Simulation summary

When AgInS2 (R-3m) (on the lattice of AgBiS2) is calculated with PBE+D3(BJ) (remark: doubtful), the density of states within about 0.2 eV of the Fermi level is 0.129 states/eV per atom.

When CaF2Na2O (P4/mmm) (+1% uniaxial strain along [001]) is calculated with HSE06@PBE, the theoretical smallest direct gap is 3.788 eV.

When GeNi3Pd3Si2 (Pm) (+3% uniaxial strain along [100], other dimensions held) is calculated with LDA, the density of states within about 0.2 eV of the Fermi level is 0.258 states/eV per atom.

We ran AM05 on a two-dimensional crystal of HfMoSe2Te2 and found that its magnetic moment is 0.00 μB per atom.